Calculations on CeFeC2 (space group Cc) with r2SCAN meta-GGA yield a bulk modulus K of 142 GPa.